First-principles data

According to r²SCAN+rVV10, the reaction Si-CH3 + HBr → Si-Br + CH4 of one molecule with one Si-CH3 bond in hydrogenated amorphous silicon carbonitride (a-SiCN:H, 39 at.% H, Si₃₆N₂₂C₂₈H₅₄ cell) (at one 1.87 Å bond picked as typical, with the attacked Si bonded to 1 H and 3 C, and the leaving C to 3 H and 1 Si at angles of 105°, 113° and 114° to the bond, before the molecule comes) (remark: the glass is a bond-switching model) has a q_Bader(attacked Si) of 2.74 e and a net Bader charge on the departing C of -0.72 e.